Calculated properties

amorphous In-Ga oxide (In:Ga = 1:1), H atom (neighbours In at 1.83 Å (which has 4 O), In at 2.01 Å (5 O); nearest O at 2.33 and 2.46 Å) at an O vacancy holding one H (charge -1; as H on metal; the missing O was bonded to 3 In and 1 Ga; nearest metals Ga at 1.7 Å, In at 2.0 Å, In at 2.4 Å, In at 2.7 Å and In at 2.9 Å) by r²SCAN (remark: such values missed their lab check, which had only other elements; a learned potential made the glass; the structure isn't a minimum in HSE06; it may ionize in a larger cell; metals trap two of the electrons, and in HSE06 such forms are almost never as stable as charge +1) -> ²H quadrupolar coupling constant (C_Q) 0.045 MHz, electric field gradient asymmetry parameter 0.55
amorphous ternary oxide containing indium and zinc in a mole ratio of 5 to 1, H atom (neighbours In at 1.87 Å (which has 4 O), In at 1.99 Å (5 O); nearest O at 2.69 and 2.72 Å) at interstitial H (charge -1; as H on metal; nearest metals In at 1.9 Å, In at 2.0 Å, Zn at 2.7 Å, In at 3.2 Å and In at 3.4 Å) by LAK on r²SCAN geometries (remark: such values missed their lab check, which had only other elements; a learned potential made the glass; usually not the lowest form at this charge) -> ²H quadrupolar coupling constant (C_Q) 0.035 MHz, electric field gradient asymmetry parameter 0.76
amorphous ternary oxide containing gallium and zinc in a mole ratio of 5 to 1, H atom (neighbours Ga at 1.55 Å (which has 4 O); nearest O at 2.67 and 2.69 Å) at interstitial H (charge -1; as H on metal; nearest metals Ga at 1.6 Å, Ga at 2.7 Å, Ga at 3.2 Å, Ga at 3.2 Å and Zn at 3.4 Å) by LAK on r²SCAN geometries (remark: such values missed their lab check, which had only other elements; a learned potential made the glass; usually not the lowest form at this charge; includes a lasting rearrangement of the glass) -> ²H quadrupolar coupling constant (C_Q) 0.080 MHz, electric field gradient asymmetry parameter 0.08
a-In2O3, H atom (neighbours In at 1.82 Å (which has 4 O), In at 2.13 Å (5 O), In at 2.44 Å (4 O); nearest O at 2.79 and 2.81 Å) at an O vacancy holding two H (charge +2; as one H on metal and a hydroxyl; the missing O was bonded to 4 In; nearest metals In at 2.0 Å, In at 2.3 Å, In at 2.4 Å, In at 2.9 Å and In at 4.0 Å) by LAK on r²SCAN geometries (remark: such values missed their lab check, which had only other elements; a learned potential made the glass) -> ²H quadrupolar coupling constant (C_Q) 0.043 MHz, electric field gradient asymmetry parameter 0.48
amorphous Ga-Zn oxide (Ga:Zn = 1:1), H atom (neighbours Ga at 1.60 Å (which has 3 O), Zn at 1.77 Å (3 O); nearest O at 2.78 and 2.79 Å) at an O vacancy holding two H (charge +2; as one H on metal and a hydroxyl; the missing O was bonded to 2 Ga and 1 Zn; nearest metals Ga at 1.5 Å, Zn at 2.4 Å, Ga at 2.5 Å, Zn at 3.1 Å and Zn at 3.3 Å) by LAK on r²SCAN geometries (remark: such values missed their lab check, which had only other elements; a learned potential made the glass) -> ²H quadrupolar coupling constant (C_Q) 0.080 MHz, electric field gradient asymmetry parameter 0.29
amorphous indium gallium zinc oxide with an atomic ratio of In:Ga:Zn = 1:1:4, H atom (of a hydroxyl; nearest O at 0.982 and 1.81 Å; its O has Zn at 1.99 Å (which has 4 O), In at 2.17 Å (6 O), Ga at 2.27 Å (5 O)) at interstitial H (charge +1; as a hydroxyl; nearest metals Zn at 2.3 Å, Ga at 2.6 Å, Ga at 2.7 Å, In at 2.9 Å and Zn at 2.9 Å) by LAK on r²SCAN geometries (remark: such values missed their lab check, which had only other elements; a learned potential made the glass) -> ²H quadrupolar coupling constant (C_Q) 0.242 MHz, electric field gradient asymmetry parameter 0.01
amorphous Ga-Zn oxide (Ga:Zn = 2:1), H atom (neighbours Ga at 1.59 Å (which has 3 O), Zn at 1.92 Å (4 O); nearest O at 2.52 and 2.72 Å) at an O vacancy holding two H (charge +2; as one H on metal and a hydroxyl; the missing O was bonded to 2 Ga and 1 Zn; nearest metals Ga at 1.7 Å, Zn at 2.0 Å, Ga at 2.5 Å, Zn at 2.9 Å and Ga at 3.1 Å) by LAK on r²SCAN geometries (remark: such values missed their lab check, which had only other elements; a learned potential made the glass; includes a lasting rearrangement of the glass) -> ²H quadrupolar coupling constant (C_Q) 0.076 MHz, electric field gradient asymmetry parameter 0.28
amorphous indium gallium zinc oxide with an atomic ratio of In:Ga:Zn = 5:1:6, H atom (neighbours Zn at 1.68 Å (which has 3 O), In at 1.87 Å (4 O), Zn at 2.23 Å (4 O); nearest O at 2.57 and 2.62 Å) at interstitial H (charge -1; as H on metal; nearest metals Zn at 1.7 Å, In at 1.9 Å, Zn at 2.2 Å, Zn at 3.3 Å and In at 3.5 Å) by LAK on r²SCAN geometries (remark: such values missed their lab check, which had only other elements; a learned potential made the glass; usually not the lowest form at this charge) -> ²H quadrupolar coupling constant (C_Q) 0.064 MHz, electric field gradient asymmetry parameter 0.37
amorphous ternary oxide containing indium and gallium in a mole ratio of 1 to 2, H atom (neighbours Ga at 1.63 Å (which has 4 O), Ga at 1.74 Å (4 O); nearest O at 2.28 and 2.47 Å) at an O vacancy holding one H (charge +1; as H on metal; the missing O was bonded to 3 Ga; nearest metals Ga at 1.7 Å, Ga at 1.9 Å, Ga at 2.2 Å, In at 3.2 Å and Ga at 3.7 Å) by r²SCAN (remark: such values missed their lab check, which had only other elements; a learned potential made the glass; includes a lasting rearrangement of the glass) -> ²H quadrupolar coupling constant (C_Q) 0.063 MHz, electric field gradient asymmetry parameter 0.67
amorphous In-Ga-Zn oxide (In:Ga:Zn = 3:2:1), H atom (neighbours In at 1.94 Å (which has 5 O), In at 2.23 Å (5 O), In at 2.24 Å (5 O); nearest O at 2.61 and 2.65 Å) at an O vacancy holding two H (charge +2; as one H on metal and a hydroxyl; the missing O was bonded to 3 In and 1 Ga; nearest metals In at 2.1 Å, In at 2.2 Å, Ga at 2.4 Å, In at 2.4 Å and Ga at 3.7 Å) by LAK on r²SCAN geometries (remark: such values missed their lab check, which had only other elements; a learned potential made the glass) -> ²H quadrupolar coupling constant (C_Q) 0.021 MHz, electric field gradient asymmetry parameter 0.50
amorphous indium gallium zinc oxide with an atomic ratio of In:Ga:Zn = 5:1:3, H atom (of a hydroxyl; nearest O at 0.986 and 1.72 Å; its O has In at 2.25 Å (which has 3 O), In at 2.27 Å (6 O), In at 2.34 Å (6 O)) at interstitial H (charge -1; as a hydroxyl; nearest metals In at 2.3 Å, Zn at 2.5 Å, In at 2.5 Å, In at 2.7 Å and Zn at 3.0 Å) by r²SCAN (remark: such values missed their lab check, which had only other elements; a learned potential made the glass; metals trap two of the electrons, and in HSE06 such forms are almost never as stable as charge +1; includes a lasting rearrangement of the glass) -> ²H quadrupolar coupling constant (C_Q) 0.231 MHz, electric field gradient asymmetry parameter 0.04
amorphous In-Ga-Zn oxide (In:Ga:Zn = 2:1:2), H atom (of a hydroxyl; nearest O at 0.992 and 1.73 Å; its O has Zn at 1.92 Å (which has 4 O), In at 2.46 Å (4 O), In at 2.59 Å (6 O)) at interstitial H (charge -1; as a hydroxyl; nearest metals Zn at 2.5 Å, In at 2.8 Å, In at 3.0 Å, In at 3.1 Å and Zn at 3.2 Å) by HSE06 on r²SCAN geometries (remark: such values missed their lab check, which had only other elements; a learned potential made the glass; metals trap two of the electrons, and in HSE06 such forms are almost never as stable as charge +1) -> ²H quadrupolar coupling constant (C_Q) 0.217 MHz, electric field gradient asymmetry parameter 0.05
amorphous indium gallium zinc oxide with an atomic ratio of In:Ga:Zn = 3:1:1, H atom (neighbours In at 1.83 Å (which has 4 O), In at 2.09 Å (4 O); nearest O at 2.42 and 2.53 Å) at an O vacancy holding one H (charge +1; as H on metal; the missing O was bonded to 3 In and 1 Zn; nearest metals In at 2.1 Å, In at 2.2 Å, Zn at 2.2 Å, In at 2.4 Å and Ga at 2.9 Å) by LAK on r²SCAN geometries (remark: such values missed their lab check, which had only other elements; a learned potential made the glass) -> ²H quadrupolar coupling constant (C_Q) 0.042 MHz, electric field gradient asymmetry parameter 0.44
amorphous indium gallium zinc oxide with an atomic ratio of In:Ga:Zn = 1:3:6, H atom (of a hydroxyl; nearest O at 0.980 and 1.89 Å; its O has Ga at 1.92 Å (which has 4 O), Zn at 1.98 Å (4 O)) at interstitial H (charge -1; as a hydroxyl; nearest metals Zn at 2.4 Å, Ga at 2.4 Å, Ga at 2.6 Å, Ga at 2.8 Å and Zn at 3.1 Å) by LAK on r²SCAN geometries (remark: such values missed their lab check, which had only other elements; a learned potential made the glass; metals trap two of the electrons, and in HSE06 such forms are almost never as stable as charge +1) -> ²H quadrupolar coupling constant (C_Q) 0.246 MHz, electric field gradient asymmetry parameter 0.07
amorphous indium gallium zinc oxide with an atomic ratio of In:Ga:Zn = 1:1:2, H atom (neighbours Zn at 1.61 Å (which has 3 O); nearest O at 2.55 and 2.81 Å; H at 1.59 Å) at two interstitial H from a split H2 (charge 0; as one H on metal and a hydroxyl; the metals nearest to either H are Zn at 1.6 Å, Zn at 2.5 Å, In at 2.6 Å, In at 2.6 Å and In at 2.8 Å) by r²SCAN (remark: such values missed their lab check, which had only other elements; a learned potential made the glass) -> ²H quadrupolar coupling constant (C_Q) 0.051 MHz, electric field gradient asymmetry parameter 0.26
amorphous ternary oxide containing indium and zinc in a mole ratio of 2 to 1, H atom (neighbours Zn at 1.71 Å (which has 3 O), In at 1.88 Å (5 O); nearest O at 2.60 and 2.64 Å; H at 2.26 Å) at an O vacancy holding two H (charge 0; as two H on metals; the missing O was bonded to 2 In and 2 Zn; nearest metals Zn at 2.1 Å, In at 2.3 Å, In at 2.5 Å, In at 3.0 Å and Zn at 3.3 Å) by HSE06 on r²SCAN geometries (remark: such values missed their lab check, which had only other elements; a learned potential made the glass; includes a lasting rearrangement of the glass) -> ²H quadrupolar coupling constant (C_Q) 0.060 MHz, electric field gradient asymmetry parameter 0.29
amorphous ternary oxide containing gallium and zinc in a mole ratio of 1 to 2, H atom (neighbours Ga at 1.59 Å (which has 3 O), Zn at 1.74 Å (3 O); nearest O at 2.35 and 2.52 Å) at interstitial H (charge -1; as H on metal; nearest metals Ga at 1.6 Å, Zn at 1.7 Å, Zn at 2.8 Å, Ga at 3.1 Å and Zn at 3.4 Å) by r²SCAN (remark: such values missed their lab check, which had only other elements; a learned potential made the glass; usually not the lowest form at this charge; includes a lasting rearrangement of the glass) -> ²H quadrupolar coupling constant (C_Q) 0.073 MHz, electric field gradient asymmetry parameter 0.41
amorphous In-Zn oxide (In:Zn = 1:1), H atom (neighbours Zn at 1.62 Å (which has 3 O), In at 1.86 Å (4 O); nearest O at 2.46 and 2.50 Å; H at 2.20 Å) at an O vacancy holding two H (charge 0; as two H on metals; the missing O was bonded to 3 In and 1 Zn; nearest metals Zn at 1.9 Å, In at 2.1 Å, In at 2.2 Å, In at 2.8 Å and In at 3.0 Å) by LAK on r²SCAN geometries (remark: such values missed their lab check, which had only other elements; a learned potential made the glass) -> ²H quadrupolar coupling constant (C_Q) 0.075 MHz, electric field gradient asymmetry parameter 0.32